DFT results

According to PET-MAD-S 1.6 (machine-learned potential), MgHfIr2 in P4/mmm has a C44 of 94.48 GPa, a Hill-averaged Poisson ratio of 0.313, a longitudinal sound speed in the polycrystalline material of 4.116 km/s, a transverse acoustic velocity v_T in polycrystalline form of 2.147 km/s and a Debye temperature from elastic constants of 282.8 K.
According to HISS, a (010) slab of NaTmS2O8 in P21/m (d_slab = 3.4 Å) has a largest atomic spin magnetic moment of 1.970 Bohr magnetons.
At the mBJ level, RhPS in P213 shows a median optical transition energy of 3.980 eV.
At the PBEsol level, a (100) slab of SrMg2Ir2 in I4/mmm (d_slab = 8.7 Å) shows a workfunction of 3.70 eV.
At the PBEsol level, the Zr_Y defect in Y2BiO2 in I4/mmm (substituted fraction x = 1/10) shows a substitution energy E_sub of 1.03 eV.
According to r2SCAN, V3Mo2 in R-3m has an electronic DOS in a window of about ±0.2 eV centered on the Fermi energy of 0.825 states/eV per atom.
According to r2SCAN, a (100) slab of Cs2PtHgBr6 in I4/mmm (d_slab = 11.7 Å) has an electron affinity of 4.53 eV.
At the r2SCAN level, the (11-20) surface of V2GaC in P63/mmc (5.8 Å film) shows a surface energy σ of 2.74 J m-2.
According to r²SCAN+D3(BJ), S substituting for P in Ti8C3P2N3 in P-3m1 (16.7% S) has an electronic DOS in a window of about ±0.4 eV centered on the Fermi energy of 0.295 states/eV per atom.
According to PBEsol, NbV7B8 in C2 has a volume of 9.2 Å³ per atom.
According to HSE06, the neutral V_O defect (next to 4 Zn) in ordered Mg0.2Cd0.4Zn0.4O in I-4m2 (50 atoms per supercell) has a calculated widest band gap in the vicinity of the Fermi level of 1.581 eV and a calculated HOMO-LUMO gap of 1.581 eV.
At the BEEF-vdW level, the neutral V_Pd defect (site 2 of 5) in ScPd14Au in P4/mmm (32-atom simulation cell, with respect to the elemental phases) (remark: doubtful: it includes the strain energy of another functional's geometry) shows a formation energy of 0.69 eV.